{"formula": "W2IrRh", "sg": "P4/mmm", "xc": "r²SCAN", "Debye temperature (elastic) [K]": 424.3}
{"formula": "Ca2O2Cl3", "sg": "C2/m", "xc": "GGA-PBEsol", "Debye temperature (elastic) [K]": 235.4}
{"formula": "Sc4BiSb3 (scandium bismuth antimonide)", "sg": "#65", "xc": "GGA-PBEsol", "Debye temperature (elastic) [K]": 274.7}
{"formula": "Zr3WSi2 (zirconium tungsten silicide)", "sg": "#42", "xc": "HSE", "Debye temperature (elastic) [K]": 484.9}
{"formula": "Li2MgGeTe4", "sg": "#82", "xc": "GGA-PBEsol", "Debye temperature (elastic) [K]": 155.2}
{"formula": "RbTaSI3Cl", "sg": "P1", "xc": "r²SCAN", "Debye temperature (elastic) [K]": 101.6}
{"formula": "Nb2VRh", "sg": "P4/mmm", "xc": "GGA-PBEsol", "Debye temperature (elastic) [K]": 316.3}
{"formula": "intermetallic BaAuIn", "sg": "#187", "xc": "DFT-LDA", "Debye temperature (elastic) [K]": 155.4}
{"formula": "YSc4GaN6 (yttrium scandium gallium nitride)", "sg": "#47", "xc": "GGA-PBEsol", "Debye temperature (elastic) [K]": 754.5}
{"formula": "In3BNP3", "sg": "#8", "xc": "MACE-MPA-0 (machine-learned potential)", "Debye temperature (elastic) [K]": 242.8}
{"formula": "Ca2BiTaO6 (calcium bismuth tantalum oxide)", "sg": "#148", "xc": "GGA-PBEsol", "Debye temperature (elastic) [K]": 422.7}
{"formula": "Ag5H3F2", "sg": "#12", "xc": "GGA-PBEsol", "Debye temperature (elastic) [K]": 208.3}
{"formula": "Co3RuPd4Si4 (cobalt ruthenium palladium silicide)", "sg": "#121", "xc": "PET-OMat-S (machine-learned potential)", "Debye temperature (elastic) [K]": 342.9}
{"formula": "Au3AlGa2Se6 (gold aluminum gallium selenide)", "sg": "#12", "xc": "PET-OMat-S (machine-learned potential)", "Debye temperature (elastic) [K]": 155.3}
{"formula": "La2RhTe (lanthanum rhodium telluride)", "sg": "#166", "xc": "GGA-PBEsol", "Debye temperature (elastic) [K]": 209.8}
{"formula": "K3NaCl4", "sg": "Cmmm", "xc": "optB88-vdW", "Debye temperature (elastic) [K]": 264.7}
{"formula": "intermetallic TaVRu2", "sg": "#123", "xc": "GGA-PBEsol", "Debye temperature (elastic) [K]": 337.0}
{"formula": "intermetallic Nb2Ir3", "sg": "#71", "xc": "GGA-PBEsol", "Debye temperature (elastic) [K]": 366.1}
{"formula": "MgHgTe2 (magnesium mercury telluride)", "sg": "#38", "xc": "MACE-MPA-0 (machine-learned potential)", "Debye temperature (elastic) [K]": 134.8}
{"formula": "Si2Ge3C", "sg": "#44", "xc": "HSE", "Debye temperature (elastic) [K]": 530.0}
{"formula": "NaIrTe2 (sodium iridium telluride)", "sg": "#164", "xc": "HSE", "Debye temperature (elastic) [K]": 220.3}
{"formula": "Sc2NbVO7 (scandium niobium vanadium oxide)", "sg": "#8", "xc": "PET-OMat-S (machine-learned potential)", "Debye temperature (elastic) [K]": 461.0}
{"formula": "GeSiO4", "sg": "#20", "xc": "GGA-PBEsol", "Debye temperature (elastic) [K]": 406.6}
{"formula": "intermetallic NiCuAl2", "sg": "#160", "xc": "GGA-PBEsol", "Debye temperature (elastic) [K]": 437.8}